formula  symmetry  case  functional  remark  result
Mg4Rh7P6  Im-3m  at the r2SCAN equilibrium geometry  GGA-PBEsol  -  vF (Fermi-surface average) 3.50 ×10⁵ m/s
indium(III) arsenide (InAs)  -  H_i, +1 charge state, 1 × 10²⁰ defects per cm³, excluding phonon scattering by free carriers  PBEsol (partly with r2SCAN force constants) + T-matrix and Boltzmann transport  the same calculation in r2SCAN missed its lab check on dopants that give free carriers; the defect's scattering is probably a little low; the host's gap nearly or wholly closes in this functional; rough, as an atom is too loosely held to be harmonic  lattice thermal conductivity at 300 K with defect scattering from force-constant changes only (defect mass neglected) 10.3 W m⁻¹ K⁻¹